compound & system & theory & remark & oxygen 1s core-level binding energy minus its mean value in the film without defects [eV] \\
\hline
amorphous InGaZnO4 of low density (5.53 g/cm³) & O atom (neighbours Ga at 1.91 Å (which has 5 O), Zn at 1.92 Å (4 O), In at 2.13 Å (5 O)), defect-free, quenched sample 2 & LAK ΔSCF on r2SCAN geometries & not checked against measurements; a learned potential made the glass & -0.58 \\